Simulation summary

Q: What does DFT-HSE06 give for a P-on-Hf substitution in monoclinic hafnium(IV) oxide (P21/c) (ground-state configuration in each charge state) (remark: not checked against measurements)?
A: The minimum eigenvalue of the elastic dipole tensor P(q = -1), electron chemical potential at the VBM (positive for a defect that expands the host) is 0.8 eV, the elastic dipole P_mid (intermediate eigenvalue, positive for outward expansion of the crystal), charge -1, E_F = VBM is 5.4 eV and the largest principal value of the elastic dipole tensor in charge state -1 with the Fermi level at the VBM (positive for lattice expansion) is 12.1 eV.

Q: What does r2SCAN+rVV10 give for Pca2₁ ZrO2 with 6.25% Sb on cation sites, compensated by vacancies on 1.56% of O sites (stress-free, Zr30Sb2O63 SQS supercell, one configuration) (remark: not checked against measurements)?
A: The cell parameter a is 5.298 Å, the b-axis lattice parameter is 5.069 Å and the c is 5.099 Å.

Task: estimate the CCSD(T)//PBE0-D3(BJ) result for the gas-phase reaction Ti(NMe2)2(OH)2 → Ti(NMe2)2(OH) + OH (remark: not checked against measurements).
Answer: reaction enthalpy for bond cleavage at 298 K 476.7 kJ/mol

Q: What does optB88-vdW//rev-vdW-DF2 give for MoNF5* → MoNF4* + F* on the Mo/N-terminated β-Mo2N(001) surface (remark: the same calculation in rev-vdW-DF2 missed its lab check)?
A: The activation energy (E_a) relative to the adsorbed reactant state is 0.54 eV.

Task: estimate the transition-state theory on rev-vdW-DF2//r2SCAN+rVV10 result for the reaction C2H3O2* + H2 → AcOH + H* at a full inhibitor layer of acetic acid (bound by AcOH + OH* → C2H3O2* + H2O; 3.4 per nm²) on amorphous SiO2 with 4.1 OH per nm² (1.45 nm² cell, gas at 10 Pa) (remark: r2SCAN+rVV10 missed its lab check on layers' densities and losses; one patch of a glass that a learned potential made; the loss may only thin the layer; the slab has a lower form).
Answer: log10 of the net rate per site in s⁻¹ at 150 °C, ignoring competing reactions -17.5, log10 of the net rate per site in s⁻¹ at 250 °C, ignoring competing reactions -13.8, log10 of the net rate per site in s⁻¹ at 350 °C, ignoring competing reactions -11.2 and log10 of the net rate per site in s⁻¹ at 450 °C, ignoring competing reactions -9.4

Task: estimate the r2SCAN with HSE06 band edges result for a Re-on-In substitution in IGZO (ZnInGaO4) (R3m) (at the chemical-potential limit giving the lowest formation energy, Δμ(Re) = 0 eV, Δμ(In) = -0.93 eV (elemental references)) (remark: an unsure finite-size correction; not checked against measurements).
Answer: formation energy (charge +4, Fermi level at VBM) -4.78 eV

Task: estimate the DFT-PBEsol result for P42/nmc tetragonal HfO2 containing 6.25% tin on the metal sites (polar-phase (001) in-plane lattice, ε_∥ = -2%, this phase in its lowest-energy epitaxial orientation, single quasirandom Hf30Sn2O64 supercell) (remark: not checked against measurements; the tetragonal cell is distorted, and is tetragonal only on average).
Answer: shortest lattice parameter of the pseudocubic cell 4.917 Å, b_pc (a_pc ≤ b_pc ≤ c_pc) 5.129 Å and long-axis lattice parameter of the pseudocubic cell 5.249 Å

Q: What does optB88-vdW//rev-vdW-DF2 give for the elementary step HI* + O* → OH* + I* on tetragonal MoSi2(112) with Si termination (remark: not checked against measurements)?
A: The Δ_rE for separately adsorbed species is -1.66 eV.

Q: What does DFT-HSE06 give for oxygen vacancy with incorporated nitrogen near the interface between amorphous Al2O3 and the amorphous InGaZn4O7 beneath it (0.2 Å into the a-Al2O3 from interface 1) (remark: one site in one model; a metastable level; this method missed its lab check)?
A: The ε(+1/0) − E_VBM, a-InGaZn4O7 is 1.28 eV and the ε(0/-1) − E_VBM, a-InGaZn4O7 is 1.22 eV.

Task: estimate the HSE06-D3(BJ)//r2SCAN+rVV10 result for the reaction O-Ti(OiPr)3* + H2O → O-Ti(OH)(OiPr)2* + iPrOH (co-reactant's ligand exchange; following O-H* + Ti(OiPr)4 → O-Ti(OiPr)3* + iPrOH; the grafted Ti is bonded to one O and one OH of the surface) on anatase TiO2(001) with a terminal hydroxyl coverage of 4.7 OH/nm² (A = 1.28 nm² per surface cell) (remark: r2SCAN+rVV10 missed its lab check on barriers; a higher saddle may lie on the way; a lower path may exist; other bonds change too; the saddle covers only a later part of the step).
Answer: activation barrier relative to the adsorbed state 0.58 eV, apparent barrier referenced to separated reactants -0.01 eV, barrier for the back reaction of the adsorbed products 0.06 eV and overall energy barrier including desorption (largest rise from any state to a later one) 0.96 eV

Q: What does r2SCAN + transition-state theory with r2SCAN vibrations give for the Zr vacancy on Si-terminated C49 ZrSi2(021) (bulk-terminated surface) (remark: this method missed its lab check on pure metals' adatoms; its lowest form is Si vacancy plus Si on Zr's site; a lower path may exist; a lower form of the defect may exist; another, rearranged cut of this plane is lower; this ideal face wouldn't be stable in equilibrium; an unusually large prefactor, for which the harmonic approximation is untested)?
A: The log10 of the defect diffusion coefficient in cm²/s at 300 °C perpendicular to [100] is -37.6, the lg(δD) for surface mass transport, δD in cm³/s, T = 100 °C, across [100], stoichiometric crystal is -76.2, the lg(δD) for surface mass transport, δD in cm³/s, T = 300 °C, across [100], stoichiometric crystal is -52.4 and the lg(δD) for surface mass transport, δD in cm³/s, T = 400 °C, across [100], stoichiometric crystal is -45.8.

Task: estimate the detailed balance with unit sticking on optB88-vdW//rev-vdW-DF2 result for AlF2I on Al/Ni-terminated NiAl(110) (remark: the same calculation in rev-vdW-DF2 missed its lab check on binding energies; a bond is so stretched that an adsorbate may be little more than its pieces).
Answer: log10 of the desorption rate constant in s⁻¹ at 200 °C -3.8, log10 of the desorption rate constant in s⁻¹ at 300 °C -0.2 and log10 of the desorption rate constant in s⁻¹ at 400 °C 2.3